Calculated properties

wurtzite GaN (P63mc), Al on Ga's site next to interstitial H, charge -1, Cs symmetry by PBEsol at r2SCAN's lattice -> d(Al–H) at the defect 1.779 Å
clean Rh(111), Al atom (bonded to H and 2 C, and to 3 Rh of the surface) of intact adsorbed AlHMe2, adsorption density 1.01 nm⁻² by r2SCAN+rVV10 (remark: at best metastable, as a reacted form is lower) -> Al-H bond distance 1.58 Å, Al-C bond distance 2.29 Å, min. Al-Rh bond length (to surface) 2.45 Å, max. Al-Rh bond length (adsorbate-substrate) 2.46 Å, height z (z = 0 at the top heavy atom of the adsorbate-free surface) 2.0 Å
bare NiSi(010), in the setting Pnma, whose b is the shortest axis, Al atom (in C2H6Al; bonded to H and 2 C, and to 2 Ni of the surface) of reacted AlMe3 (split into C2H6Al (on Ni and Si) and CH3 (on Si)), coverage 0.89 per nm² by r2SCAN+rVV10 (remark: the thin slab distorts; the surface is metastable, as it has a lower form; other products may be lower) -> Al-H bond distance 1.79 Å, distance from Al to its nearest bonded C neighbour 1.95 Å, maximum Al–C bond length 2.00 Å, min. Al-Ni bond length (to surface) 2.48 Å, max. Al-Ni bond length (adsorbate-substrate) 2.55 Å, height z (z = 0 at the top heavy atom of the adsorbate-free surface) 2.1 Å